DFT results

- TiCdNa2O4 [I-4], point defect P_O, sublattice concentration 1/16: HSE06 hybrid DFT theoretical energy gap between occupied and unoccupied states 1.632 eV, M_tot per cell 1 μB, highest spin magnetic moment among all atomic sites 0.487 μB
- K2BC3N3 [Fdd2]: DD-r²SCANH theoretical energy gap between occupied and unoccupied states 5.195 eV
- PdBaI4O12 [P1], point defect Sn_I (site 3 of 4), 25% Sn substitution: DD-RSH-CAM theoretical energy gap between occupied and unoccupied states 2.872 eV, M_tot per cell 1 μB, highest spin magnetic moment among all atomic sites 0.672 μB
- GaIn2PAs2 [P1], point defect Ge_P, sublattice concentration 1/6: DFT (PBEsol) theoretical energy gap between occupied and unoccupied states 0.000 eV
- Ba2OsHO6 [Cm], K substituting for Ba, 1 in 10: HSE12s (remark: not the ground state) theoretical energy gap between occupied and unoccupied states 1.329 eV, M_tot per cell 4 μB, highest spin magnetic moment among all atomic sites 0.471 μB
- AgC4N3 [Ima2], B substituting for N (site 2 of 2), 16.7% B: HSE06+D3(BJ) theoretical energy gap between occupied and unoccupied states 2.143 eV
- Ga3InAs3Sb [Pm]: HSE06 hybrid DFT theoretical energy gap between occupied and unoccupied states 0.173 eV
- Ag2InGaO4 [P-3m1], P substituting for O (next to 1 Ag and 3 Ga), 1 in 16: DFT (PBEsol) theoretical energy gap between occupied and unoccupied states 0.000 eV